First-principles data

amorphous InGaZnO$_4$ quenched at 3 K/ps, Ga atom (bonded to 4 O at 1.79 to 1.89 Å), quenched sample no. 5, free of defects / HSE06 on r2SCAN geometries (remark: such values missed their lab check; a learned potential made the glass) / ⁷¹Ga NMR quadrupolar coupling parameter C_Q -21.2 MHz
a-SiO$_2$ functionalized with OH at 4.1 groups/nm², Si atom (in Cl2HSi; bonded to H and 2 Cl, and to O of the surface) of the adsorbed product of the step O-H* + SiHCl3 → O-SiHCl2* + HCl, at a coverage of 0.69/nm² / HSE06 ΔSCF on r2SCAN+rVV10 geometries (remark: its lab check passed, but had no case like this; one small patch, and a learned potential made the glass; the surface is metastable, as it has a lower form; the product may have lower forms) / BE(Si 2p3/2) relative to E$_{vac}$ of the surface prior to adsorption (single-line experimental calibration) 109.12 eV / E$_B$(Si 2p3/2) − E$_B$(substrate Si 2p3/2) 0.21 eV